First-principles data

tetragonal AlGa₄N₅ in I4/m, No. 87 by DFT-PBEsol => elastic constant C13 172.7 GPa, elastic constant C33 373.3 GPa, elastic constant C44 230.8 GPa, Poisson's ratio (Hill average) 0.220, longitudinal speed of sound in a polycrystal 8.201 km/s, transverse speed of sound in a polycrystal 4.912 km/s